Simulation summary

r2SCAN gives orthorhombic AlNaO$_4$Pt in Imma an elastic shear modulus of 62 GPa and an E-modulus of 165 GPa.
r2SCAN predicts that hexagonal LuO$_3$Y in P6$_3$/mmc has an elastic shear modulus of 67 GPa and an E-modulus of 176 GPa.
r²SCAN+D4 predicts that monoclinic Ag$_4$Li$_2$Te$_3$ in P2/c has a volumetric mass density of 6.47 g/cc and an energy relative to competing phases of 26 meV/atom.
Meep, on r²SCAN with the gap of HSE06 gives HfTiO4 in P2/c a zone efficiency of a planar lens at 365 nm of 77 %.
G0W0 from r²SCAN predicts that trigonal As$_2$O$_6$Tl in P$\bar{3}$1m has a G0W0 band narrowing at the Fermi level (r2SCAN starting point) of -5 %, a G0W0 occupied bandwidth (r2SCAN starting point) of 2.24 eV and a Fermi-level renormalisation factor Z from single-shot GW on r²SCAN of 0.57.
r2SCAN gives monoclinic CeCuS$_2$ in P2$_1$/c a K$_0$ of 74 GPa.
r2SCAN gives tetragonal Na$_4$OPd$_2$ in I4/mmm an elastic shear modulus of 24 GPa and an E-modulus of 64 GPa.
r²SCAN+rVV10, for the best-conducting or the mean polarisation gives tetragonal BaSSn in P4/nmm an E$_{pl}$ of the lowest plasmon mode (best-conducting or average polarization) of 3.80 eV.
r2SCAN predicts that Li2BeGeS4 in Pc has a volume per atom of 18.5 Å³ per atom.
r²SCAN+rVV10 predicts that trigonal AlCNSi in P3m1 (temperature: 300, grain: 20) has a lattice contribution to the thermal conductivity at 300 K, maximized over direction (Boltzmann equation, r2SCAN functional) of 329.06 W/m·K, an average LTC at 300 K excluding isotope scattering, from r2SCAN Boltzmann transport calculations of 304.53 W/m·K, a r2SCAN BTE 4ph share of heat-carrying phonon scattering at T = 300 K of 1.5 %, a Λ at κ$_{cum}$/κ$_L$ = 0.5 (r2SCAN phonon BTE, 300 K) of 418.8 nm, a lattice thermal conductivity along the a axis at 300 K from the Boltzmann transport equation with r2SCAN of 329.06 W/m·K and a κ$_L$ along b at 300 K (r2SCAN, phonon BTE) of 329.06 W/m·K.
r²SCAN+rVV10 predicts that the (0001) facet of rhombohedral NdO$_3$Tl in R$\bar{3}$ has an E$_{surf}$ of 1.01 J m⁻².
r²SCAN with the coupling to phonons predicts that ScTi4N5 in C2/m has a Sommerfeld coefficient γ (r2SCAN, SOC-corrected where applicable) of 13.38 mJ/(mol K²).